Computed values

With r2SCAN+U shifted to the HSE06 gap, we obtain for Li2CdMoF8 in C2/m a refractive index at long wavelengths of 1.57, an electronic permittivity of 2.46, a refractive index at 589 nm of 1.59, a birefringence at long wavelengths of 0.091, a birefringence at 589 nm of 0.102 and an onset of direct absorption at 1 per μm of 4.87 eV.

Calculations on Hg2SiO4 in Fddd with r2SCAN+rVV10 shifted to the HSE06 gap yield a refractive index at 589 nm (along a) of 1.98, a refractive index at 589 nm (along b) of 1.96 and a refractive index at 589 nm (along c) of 2.16. As measured, Hg2SiO4 (phase not stated) has a refractive index of 1.89 (at 589 nm, middle principal value) and a refractive index of 1.95 (at 589 nm, greatest principal value).

Calculations on CaPa2Se6 in C2/m with r2SCAN+rVV10 yield a formation energy of -1.6 eV per atom.

With r2SCAN+U, we obtain for ErCrO4 in I4_122 an electron density of states mass of 6.0 m_e, an effective density of conduction states at 300 K of 3.7e+20 per cm³, a distance to the next conduction band of its spin of 0.26 eV, a distance to the conduction bottom of the other spin of 0.66 eV, a hole mass of 4.9 m_e and a hole density of states mass of 7.5 m_e.